Simulation summary

formula & symmetry & case & functional & computed E_gap [eV] & experiment \\
\hline
β-TaNO & #14 & +0.75% shear deformation between [001] and [010] & hybrid DFT (HSE06) & 3.17 & unstrained TaNO (P21/c): band gap 2.5 eV (approximate value) \\